Compound; Symmetry; System; Theory; Remark; Result
Ba2 Cd1 Sr1 Te4; P2/m, #10; -; DFT (PBEsol); -; volume per atom 37 Å³ per atom
KCN; Cc; at 2 GPa; HSE06+BSE; -; 50th-percentile optical transition energy 10.00 eV
Ta7Mo; I4/mmm; +1.5% biaxial strain in the (001) plane, other dimensions held; DFT (LDA); -; density of states within about 0.2 eV of the Fermi energy 1.258 states/eV per atom
Ge2 Nb1 Ta2; P4/mbm, #127; -; MACE-MPA-0 (machine-learned potential); -; "G_Hill 97.05 GPa; Young's modulus (Voigt–Reuss–Hill average) 245.9 GPa; single-crystal elastic constant C11 289.0 GPa; single-crystal elastic constant C12 108.2 GPa; single-crystal elastic constant C13 129.1 GPa; single-crystal elastic constant C33 269.7 GPa"
MnRu3; Pmmn; -; DFT (PBEsol); -; "mass density 11.77 g/cm3; mean NN distance 2.563 Å; a 4.163 Å; lattice parameter b 5.290 Å; cell parameter along the c axis 4.589 Å; mean distance between the ruthenium site and the 12 closest atoms 2.617 Å"
Pd1 Pt1 Si4 V6; Pm, #6; -3% uniaxial strain along [010], other dimensions held; DFT (PBEsol); -; "density of states within about 0.4 eV of the Fermi energy 0.753 states/eV per atom; strain-induced change in total energy 11.96 meV atom⁻¹; stress along the uniaxial loading direction (positive for tension) -9.780 GPa"
Mg3Hg4Se7; R3m; R3m order with 43% unlike pairs; DFT (PBEsol); -; energy relative to the R3m ordering with 14% unlike pairs 3.256 meV atom⁻¹
Mg1 O12 V5; C2, #5; +2% uniaxial strain along [100]; HSE12s; -; "largest atomic spin magnetic moment 2.322 Bohr magnetons; strain-induced change in total energy 1.343 meV atom⁻¹; stress along the uniaxial loading direction (positive for tension) 1.625 GPa"
NbMo2CrN2; P4mm; +2% biaxial strain in the (001) plane; PBEsol+DMFT; -; "largest long-lived d-shell local moment in the paramagnetic state 2.517 Bohr magnetons; largest unscreened (instantaneous) d-shell local moment 2.973 Bohr magnetons"
C1 Ge11 Si2; R3m, #160; -; PET-OMat-S (machine-learned potential); -; "single-crystal elastic constant C44 41.90 GPa; Poisson's ratio from the Hill-averaged bulk and shear moduli 0.219; estimated Vickers hardness (empirical correlation) 6.845 GPa; speed of sound (longitudinal, polycrystalline) 5.150 km/s; polycrystalline transverse sound velocity 3.089 km/s; Debye temperature from elastic constants 365.1 K"
carbon diselenide; P4_2/mnm, #136; at 2 GPa, started as P41212; r2SCAN+D3(BJ); -; volume per atom 26 Å³ per atom
Ca1 O4; P2/m, #10; -; r2SCAN-L; -; "reflectance (589 nm) 14.37 %; n(589 nm) 0.474; extinction coefficient k at 589 nm 0.206; n(193 nm) 2.093; extinction coefficient k at 193 nm 0.426"
Ca1 Pb2 Te3; Immm, #71; -; DFT (r2SCAN); -; bulk modulus 42 GPa
Cr1 Cu1 Fe2; I4/mmm, #139; -; PBEsol+SOC; doubtful; magnetic moment per atom 0.6 μB per atom
As1 Br2 Cl1 Sr3; P4/mmm, #123; -; MACE-MPA-0 (machine-learned potential); -; "single-crystal elastic constant C44 12.82 GPa; Poisson's ratio from the Hill-averaged bulk and shear moduli 0.231; speed of sound (longitudinal, polycrystalline) 3.935 km/s; polycrystalline transverse sound velocity 2.326 km/s; Debye temperature from elastic constants 235.0 K"
AgLiAl2Te4; I-4; -; DFT (r2SCAN); -; E_form -0.6 eV/atom
C4 N1 Ti4 W1; R-3m, #166; -; SevenNet-0 (machine-learned potential); -; volume per atom 10 Å³ per atom
Al5 As1 Ga3 Sb7; R3m, #160; -; DFT (r2SCAN); -; E_form -0.3 eV/atom
Pd4 Sb4 Zr3; I-42m, #121; -; DFT (r2SCAN); -; "a 6.349 Å; cell parameter along the c axis 12.52 Å; mass density 7.808 g/cm3; mean NN distance 2.713 Å"
Ba1 La1 N1 O1; R3m, #160; -; DFT (PBEsol); -; volume per atom 19 Å³ per atom
Ba2CoOsO6; I4/mmm; on the lattice of Sr2CoOsO6; DFT (PBEsol); -; bulk modulus 209 GPa
Na2AuCoO4; Pm; -; hybrid DFT (HSE06); -; calculated Eg 3.6 eV
S3 Se4 Zn7; Imm2, #44; -0.5% biaxial strain in the (001) plane; DFT (r2SCAN); -; effective mass of electrons 0.15 m_0
In4 Sc1 Y3; Im-3m, #229; -; PET-OMAD-S (machine-learned potential); -; E_form -0.5 eV/atom